| Formula | Space group | Case | Theory | Remark | Electron effective mass [m0] |
|---|---|---|---|---|---|
| FeSi2 (iron disilicide) | #64 | (010) biaxial strain, ε = -3% | GGA-PBEsol | doubtful: two programs disagree under PBEsol | 4.05 |
| Sr2AuO2I | #166 | - | GGA-PBEsol | - | 0.59 |
| C6H28N6S6Ge2 | #2 | - | r²SCAN | doubtful | 2.33 |
| InSbSe3 | #156 | - | TASK | - | 0.33 |
| KHBr2 | #166 | - | BEEF-vdW | - | 0.44 |
| HfGeN2O | #9 | (001) in-plane biaxial strain of -1.5%, no out-of-plane cell relaxation | mBJ | - | 2.09 |
| ordered Ga0.875Al0.125Se0.625S0.375 | #156 | under +2.25% shear between [1-100] and [11-20] | rev-vdW-DF2 | doubtful | 0.15 |
| alpha-nickel molybdate | #12 | (001) biaxial strain, ε = +2.4% | HSE | doubtful | 3.80 |
| Sr4PbSnS6 | #12 | - | r²SCAN | doubtful | 0.24 |
| Pb3STeSe | #12 | (100) biaxial strain, ε = +2.4% | r²SCAN | - | 0.16 |
| HfMnIrSn | #216 | - | r²SCAN | - | 1.96 |
| SbGa3Se6 | #11 | constrained to the SbAs3Se6 lattice | r²SCAN+D3(BJ) | - | 0.30 |